AlIr$_{2}$Mo [P4/mmm]; HSE06 hybrid DFT (remark: doubtful: it includes the strain energy of another functional's geometry); ΔH$_{f}$: -0.76 eV atom⁻¹
Mg$_{2}$O$_{5}$SnZn$_{2}$ [R3m]; DFT-LDA; ΔH$_{f}$: -2.04 eV atom⁻¹
AgNiP [F-43m]; HSE06 hybrid DFT (remark: doubtful: it includes the strain energy of another functional's geometry); ΔH$_{f}$: 0.14 eV atom⁻¹
NRu$_{2}$ [Pnnm]; r2SCAN meta-GGA; ΔH$_{f}$: 0.41 eV atom⁻¹
KLaTe$_{2}$ [R-3m]; SCAN (remark: doubtful: it includes the strain energy of another functional's geometry); ΔH$_{f}$: -1.69 eV atom⁻¹
SrLaAuS3 [Cmcm]; r2SCAN meta-GGA; ΔH$_{f}$: -1.85 eV atom⁻¹
NbSi3C3Sn [Pm]; PET-OMAD-S (machine-learned potential); ΔH$_{f}$: 0.40 eV atom⁻¹
MoNbSiTi [P4mm]; PET-OMat-S (machine-learned potential); ΔH$_{f}$: -0.37 eV atom⁻¹
Hf$_{3}$Sc$_{2}$Zn [P4/mmm]; GGA-PBEsol; ΔH$_{f}$: -0.02 eV atom⁻¹
S$_{3}$SeSnV [Pm]; DFT-LDA (remark: doubtful: it relaxed to a cell whose proportions differ from the given one's by over 8%); ΔH$_{f}$: -0.69 eV atom⁻¹
Cd$_{2}$MgO$_{4}$Zn [P3m1]; HSE06 hybrid DFT (remark: doubtful: it includes the strain energy of another functional's geometry); ΔH$_{f}$: -1.54 eV atom⁻¹
Ag$_{3}$NbS$_{2}$Se$_{2}$ [Cmm2]; r2SCAN meta-GGA; ΔH$_{f}$: -0.55 eV atom⁻¹
Al$_{2}$SeTe$_{3}$Zn [P1]; MACE-MPA-0 (machine-learned potential); ΔH$_{f}$: -0.58 eV atom⁻¹
Mg$_{5}$Sb$_{4}$Sr [P-3m1]; r2SCAN meta-GGA; ΔH$_{f}$: -0.70 eV atom⁻¹
Ca2GaSi [Amm2]; PET-MAD-S 1.6 (machine-learned potential); ΔH$_{f}$: -0.59 eV atom⁻¹
Pb$_{4}$SSnTe$_{4}$ [R3m]; DFT-LDA; ΔH$_{f}$: -0.38 eV atom⁻¹
GeN$_{4}$SiZr [Imma]; r2SCAN meta-GGA; ΔH$_{f}$: -0.69 eV atom⁻¹
As$_{2}$Au$_{2}$CaSr [Imm2]; r2SCAN meta-GGA; ΔH$_{f}$: -1.02 eV atom⁻¹
Cu$_{2}$Pt$_{3}$W [P4/mmm]; r2SCAN+SOC; ΔH$_{f}$: -0.21 eV atom⁻¹
Cs$_{3}$FO$_{4}$Te [P-43m]; SevenNet-0 (machine-learned potential); ΔH$_{f}$: -1.71 eV atom⁻¹
Al5N2P2As [R3m]; HSE06 hybrid DFT; ΔH$_{f}$: -0.63 eV atom⁻¹
AuGa$_{2}$Ti [P4/mmm]; GGA-PBEsol; ΔH$_{f}$: -0.47 eV atom⁻¹
Ba2ScRuO6 [Fm-3m]; DFT-LDA (remark: not the ground state; doubtful); ΔH$_{f}$: -2.91 eV atom⁻¹
Sc3Ru2In3 [P-62m]; PET-MAD-S 1.6 (machine-learned potential); ΔH$_{f}$: -0.50 eV atom⁻¹